Calculated properties

r2SCAN meta-GGA gives a Zn atom (bonded to 4 O at 1.96 to 2.04 Å) in low-density amorphous InGaZnO4 (4.75 g/cm³) (sample 7, generated by quenching, no defect introduced) (remark: such values missed their lab check; a learned potential made the glass) a zinc-67 quadrupolar coupling C_Q of -13.3 MHz and a quadrupolar asymmetry parameter ηQ of 0.80.